[r2SCAN] AlGe9Si2 (P1), close pair: computed occupied-unoccupied gap = 0.000 eV
[r2SCAN] Cu4Au (C2/m), neutral copper vacancy, 30-atom cell: average outward displacement of the defect's nearest neighbors = -0.016 Å, maximum displacement of a host atom from its unrelaxed position = 0.100 Å
[PBEsol] IrMn2, (010)-oriented film, about 7 Å thick, with Pt for the outermost Ir (remark: doubtful): magnetization M = 1.20 μB per atom
[r2SCAN] Zn2SiO4 (I-42m), (101) surface, 4.0 Å film: surface formation energy = 0.83 J/m²
[HISS] LaO3 (Cmcm), (100) surface, 10.1 Å film (remark: doubtful: it includes the strain energy of another functional's geometry): surface formation energy = 1.36 J/m²
[r2SCAN] Ag5AuY6 (P2/m): density of states within about 0.4 eV of the Fermi energy = 0.644 states/eV per atom
[r2SCAN+rVV10] FeTeO3F (P2_1/c), (001) facet, 12.3 Å film (remark: not the ground state): max. atomic spin moment ms = 3.960 μB
[HLE16] BaMoO4 (P21/m), (001) surface, 7.5 Å film: E_vac − E_VBM = 7.36 eV
[rVV10] SnPtCoU2 (Pmc2_1) (remark: doubtful: the cell and its end members may not have kept one structure): E_mix (ref. U2Co2Sn and U2Pt2Sn, both P4/mbm) = 18.42 meV per atom
[HSE06] LiVN2 (I-42d): computed widest gap in the density of states around EF = 2.319 eV, computed occupied-unoccupied gap = 2.319 eV
[HSE06] Mg2Cd6S3Se5 (Cm), neutral Se-on-S antisite (site 3 of 3), 32-atom cell, from the pure elements (remark: doubtful: it includes the strain energy of another functional's geometry): ΔEf = 0.07 eV
[PBEsol] BaPd4BiP2 (P4/mmm): density of states within about 0.4 eV of the Fermi energy = 0.647 states/eV per atom
[HSE06] LaBaTe2 (P4/mmm), sulfur on the tellurium site (next to 4 Ba and 2 La), 1 in 16: substitution energy E_sub = -0.52 eV
[HSE06] Zn3CdSe2Te2 (Cm), (010) facet, 6.3 Å film: electron affinity χ = 3.37 eV
[r2SCAN+SOC] Al4ZnAg3Sr2 (C222), lithium on the silver site (4-fold site), 1 in 9 (remark: doubtful: it includes the strain energy of another functional's geometry): substitution energy E_sub = 0.36 eV
[MACE-MPA-0 (machine-learned potential)] Al3In2P5 (C2), tin on the indium site, 1 in 6: substitution energy E_sub = 0.59 eV
[HISS] Sc5CNCl7 (P-1), far pair (remark: doubtful: it includes the strain energy of another functional's geometry): pair interaction energy E_int (negative values indicate attraction) = -1.076 eV
[MS1] n = 2 Ruddlesden–Popper Ti2Sr3O7, hafnium on the strontium site (9-fold site), 16.7% Hf (remark: doubtful: the moment doesn't fit the electron count, so bands are partly filled on this k-mesh): net μ_spin per cell = 1.874 μB, max. atomic spin moment ms = 0.650 μB
[r2SCAN] TaHf5C6, (010)-oriented film, about 15 Å thick ({110} on the underlying cubic axes): work function Φ = 3.29 eV
[rev-vdW-DF2] RhRuTaGe, (100)-oriented film, about 8 Å thick, with Pt for the outermost Rh: computed VBM–CBM gap = 0.00 eV
[r2SCAN-L] Sc2SbSe (Pnma) (remark: doubtful: it includes the strain energy of another functional's geometry): enthalpy of formation = -1.41 eV atom⁻¹
[r2SCAN+rVV10] Ge2S3Se (Cm), phosphorus on the sulfur site (site 2 of 3), 16.7% P: net μ_spin per cell = 1 μB, max. atomic spin moment ms = 0.414 μB
[PBEsol+DMFT] Ni2Pt2Fe (R3m), (11-20) facet, 5.3 Å film: largest local d moment surviving at long times in the paramagnet = 2.889 μB, max. d-shell μ_inst = 3.012 μB
[HSE06] Al2Ga3PAs4 (P1), sulfur on the arsenic site (site 4 of 4), 1 in 12 (remark: doubtful: it includes the strain energy of another functional's geometry): substitution energy E_sub = 0.87 eV